Computed values

r²SCAN+SOC predicts that Ti4Mo2CoNi (space group I4/mmm) has an average DOS within approximately ±0.4 eV of the Fermi level of 0.890 states/eV per atom and an alloy formation enthalpy from the P4/mmm parent compounds Ti2MoNi and Ti2MoCo of 24.82 meV per atom.
r2SCAN predicts that a neutral V_Cr center in Hf4CrN5 (space group R-3m) (40-atom cell) has a mean radial displacement of the defect's first coordination shell (positive outward) of 0.119 Å and a maximum host-atom displacement of 0.121 Å.
PBEsol gives the (110) surface plane of Pb2SeO4F2 (space group C2/c) (8.7 Å film) an IP of 5.98 eV.
r²SCAN+rVV10 gives BaYAgSe3 (space group Cmcm) a ΔHf of -1.82 eV atom⁻¹.
PBEsol gives the (001) surface plane of scheelite-type rubidium perrhenate (16.2 Å film) a computed direct band gap of 4.287 eV.
r2SCAN gives Ta2Mo (space group P-3m1) a lattice parameter a of 4.600 Å and a c-axis length of 5.596 Å.
HSE06 predicts that Co3Sn2Se2 (space group R-3m) (remark: doubtful: the run may have ended in a false, metastable or unconverged electronic or spin state) has a maximum local spin moment of 0.492 μB.
HSE06 predicts that WIr8 (space group I4/mmm) has an average DOS within approximately ±0.4 eV of the Fermi level of 0.580 states/eV per atom.
MACE-MPA-0 (machine-learned potential) predicts that the (001) surface plane of tetragonal yttrium orthoniobate (8.2 Å film) has a specific surface energy of 0.73 J/m².
In the lab, Au0.5Pt0.5 (alloy) shows a band gap of 0 eV (metallic, no gap). HISS predicts that PtAu (space group P63/mmc) has a computed VBM–CBM gap of 0.00 eV.
PET-OMat-S+D3(BJ) (machine-learned potential) gives ordered PtI0.75Br2.25 (space group P1) a Hill shear modulus of 14.01 GPa, a modulus of elasticity (Hill average) of 35.13 GPa, a highest Gamma-point phonon wavenumber of the calculated cell of 223.2 cm⁻¹, an alloy formation enthalpy from the C2/c parent compounds PtI3 and PtBr3 of -12.53 meV per atom, a ν (Hill average) of 0.254 and a longitudinal acoustic velocity (polycrystalline average) of 2.474 km/s.
PBEsol gives Zn3Al3As2PS3 (space group Cm) an effective mass of electrons of 0.18 m_0.